crystal, system, functional, remark, anharmonic wavenumber (Morse estimate) [cm-1]
α-quartz SiO2(0001) with 9.7 geminal silanols per nm², "band of the O-H stretch of hydrogen-bonded OH bonded to Si (the lower in wavenumber of 2 such; 7 modes per cell), simulation cell of 1.4 nm²", r2SCAN+rVV10, such values missed their lab check in r2SCAN+rVV10; rough for a hydrogen-bonded group, 3154
β-Si3N4(0001) functionalized with NH2 at 6.0/nm² and NH at 6.0/nm², "band of the N-H stretch of hydrogen-bonded NH2 bonded to Si (one mode per cell) at the reacting site after the step N-H* + Hf(NEtMe)4 → N-Hf(NEtMe)3* + HNEtMe, simulation cell of 1.5 nm²", r2SCAN+rVV10, such values missed their lab check in r2SCAN+rVV10; the product may have lower forms; rough for a hydrogen-bonded group, 3205